First-principles data

the InZn<sub>2</sub>PN<sub>4</sub>(010) surface [Pmn2<sub>1</sub>] was studied in r²SCAN+rVV10, where its E<sub>vac</sub> − E<sub>VBM</sub> equals 5.23 eV. The (001) surface of Tl2MnCl4 [I4/mmm] was studied in r²SCAN+rVV10, where its E<sub>vac</sub> − E<sub>VBM</sub> equals 5.65 eV. Within DFT-r2SCAN, the disilver selenide(001) surface [Pnma] is found to have an E<sub>vac</sub> − E<sub>VBM</sub> of 5.90 eV. Within r²SCAN+U, the double perovskite strontium nickel molybdate(100) surface [I4/m] is found to have an E<sub>vac</sub> − E<sub>VBM</sub> of 5.86 eV. Within DFT-r2SCAN, the Pd<sub>3</sub>K<sub>2</sub>S<sub>4</sub>(001) surface [Fddd] is found to have an E<sub>vac</sub> − E<sub>VBM</sub> of 4.00 eV. Within r²SCAN+rVV10, the perovskite lanthanum titanium trioxide(001) surface [Pnma] is found to have an E<sub>vac</sub> − E<sub>VBM</sub> of 2.76 eV. Within DFT-r2SCAN, the matlockite-type bismuth(III) oxybromide(001) surface is found to have an E<sub>vac</sub> − E<sub>VBM</sub> of 7.50 eV. When BiOBr (P4/nmm) is measured, the ionisation energy is 5.94 eV (as-prepared powder, UPS). the InZn<sub>3</sub>CuS<sub>5</sub>(010) surface [Cm] was studied in DFT-r2SCAN, where its E<sub>vac</sub> − E<sub>VBM</sub> equals 5.21 eV. Within r²SCAN+rVV10, the chalcopyrite silver aluminum ditelluride(110) surface is found to have an E<sub>vac</sub> − E<sub>VBM</sub> of 5.63 eV. Within DFT-r2SCAN, the MgTeO<sub>4</sub>(010) surface [P2/c] is found to have an E<sub>vac</sub> − E<sub>VBM</sub> of 7.64 eV. Within r²SCAN+rVV10, the Al<sub>2</sub>MgSe<sub>4</sub>(0001) surface [R-3m] is found to have an E<sub>vac</sub> − E<sub>VBM</sub> of 5.19 eV. the InCdSbTe(11-20) surface [R3m] was studied in r²SCAN+rVV10, where its E<sub>vac</sub> − E<sub>VBM</sub> equals 5.08 eV.